Simulation summary

Task: estimate the DD-PBE0 on HSE06 geometries result for the (Ge_Si + S_Si) complex in diamond cubic Si [Fd-3m, no. 227] (charge +1, spin 1/2, about C3v symmetry, nucleus: Si with 4 Si at 2.35 to 2.36 Å, 3.87 Å from the atom with the most spin, mean of 6 alike) (remark: the isotropic part lacks core polarization).
Answer: isotropic HFCC of ²⁹Si -5.49 MHz and axial spin-dipolar term b of the ²⁹Si A-tensor (A∥ = a_iso + 2b) -0.53 MHz

Task: estimate the HSE06 result for the (B_C + Ge_Si) complex in 4H-SiC (4H polytype, charge +1, spin 1, on the hexagonal site of Si and the quasi-cubic site of C, about C1 symmetry, nucleus: Si with 3 C at 1.88 to 1.89 Å and 1 B at 1.93 Å, 1.93 Å from the atom with the most spin) (remark: the ground state is unsure; the isotropic part lacks core polarization).
Answer: isotropic HFCC of ²⁹Si 17.6 MHz and axial spin-dipolar term b of the ²⁹Si A-tensor (A∥ = a_iso + 2b) 0.39 MHz

Task: estimate the PBEsol on HSE06 geometries result for the (Ge_Si + Ge_Si) complex in beta-Si3N4 [P63/m, no. 176] (charge -1, spin 1/2, about C1 symmetry, nucleus: Si with 4 N at 1.65 to 1.74 Å, 3.02 Å from the atom with the most spin) (remark: this charge is never the stable one; the isotropic part lacks core polarization).
Answer: isotropic HFCC of ²⁹Si -43.8 MHz and axial spin-dipolar term b of the ²⁹Si A-tensor (A∥ = a_iso + 2b) -4.30 MHz